Calculated properties

Ge14Te86 glass (at.%)
functional: r²SCAN+rVV10
remark: a learned potential made the glass
harmonic vibrational heat capacity per unit mass at 500 K: 0.206 J/(g K)
harmonic vibrational heat capacity per unit mass at 600 K: 0.207 J/(g K)

(In2O3)0.418(HfO2)0.426(SnO2)0.156 glass
functional: r²SCAN+rVV10
remark: a learned potential made the glass
harmonic vibrational heat capacity per unit mass at 500 K: 0.378 J/(g K)
harmonic vibrational heat capacity per unit mass at 600 K: 0.389 J/(g K)

(HfO2)0.802(Al2O3)0.198 glass
functional: r²SCAN+rVV10
remark: a learned potential made the glass
harmonic vibrational heat capacity per unit mass at 500 K: 0.393 J/(g K)
harmonic vibrational heat capacity per unit mass at 600 K: 0.408 J/(g K)

Si0.84Mg0.16O0.754N0.724 glass
functional: r²SCAN+rVV10
remark: a learned potential made the glass
harmonic vibrational heat capacity per unit mass at 100 K: 0.213 J/(g K)
harmonic vibrational heat capacity per unit mass at 150 K: 0.371 J/(g K)
harmonic vibrational heat capacity per unit mass at 200 K: 0.511 J/(g K)
harmonic vibrational heat capacity per unit mass at 250 K: 0.631 J/(g K)
harmonic vibrational heat capacity per unit mass at 300 K: 0.731 J/(g K)
harmonic vibrational heat capacity per unit mass at 400 K: 0.880 J/(g K)

(HfO2)0.734(Nb2O5)0.127(Y2O3)0.076(La2O3)0.063 glass
functional: r²SCAN+rVV10
remark: a learned potential made the glass
harmonic vibrational heat capacity per unit mass at 500 K: 0.374 J/(g K)
harmonic vibrational heat capacity per unit mass at 600 K: 0.386 J/(g K)

amorphous Hf70Ba30 oxide
functional: r²SCAN+rVV10
remark: a learned potential made the glass
harmonic vibrational heat capacity per unit mass at 500 K: 0.317 J/(g K)
harmonic vibrational heat capacity per unit mass at 600 K: 0.326 J/(g K)

Ge24Te22Se54 glass (at.%)
functional: r²SCAN+rVV10
remark: a learned potential made the glass
harmonic vibrational heat capacity per unit mass at 100 K: 0.200 J/(g K)
harmonic vibrational heat capacity per unit mass at 150 K: 0.236 J/(g K)
harmonic vibrational heat capacity per unit mass at 200 K: 0.254 J/(g K)
harmonic vibrational heat capacity per unit mass at 250 K: 0.263 J/(g K)
harmonic vibrational heat capacity per unit mass at 300 K: 0.269 J/(g K)
harmonic vibrational heat capacity per unit mass at 400 K: 0.275 J/(g K)

amorphous Ta89La11 oxide
functional: r²SCAN+rVV10
remark: a learned potential made the glass
harmonic vibrational heat capacity per unit mass at 100 K: 0.131 J/(g K)
harmonic vibrational heat capacity per unit mass at 150 K: 0.189 J/(g K)
harmonic vibrational heat capacity per unit mass at 200 K: 0.234 J/(g K)
harmonic vibrational heat capacity per unit mass at 250 K: 0.267 J/(g K)
harmonic vibrational heat capacity per unit mass at 300 K: 0.293 J/(g K)
harmonic vibrational heat capacity per unit mass at 400 K: 0.327 J/(g K)